First-principles data

## LiNbRhIn in F$\bar{4}$3m, No. 216
PBEsol results
bulk modulus B$_0$: 153 GPa

## SrNbNO$_2$ in I4cm, No. 108
HSE06 results
mean atomic volume: 13.4 Å3/atom